Formula; Case; Theory; Remark; Shortest Zn-Mo distance from the solute [Å]; Shortest Zn-O distance from the solute [Å]; Bader charge of the Zn solute [e]; Voronoi volume of the Zn solute [Å³]
Zn at the coincidence interface of Mo(110) with O-terminated α-quartz SiO2(0001); most stable site, one solute atom per 1.19 nm², matched at 17:6 surface cells, rotated by 4.7°, SiO2 strained by -0.9% and -4.3%; DFT-r2SCAN; "an idealized interface, with no sites tried inside the SiO2; the partner has distorted"; 2.57; 3.25; -0.10; 16.8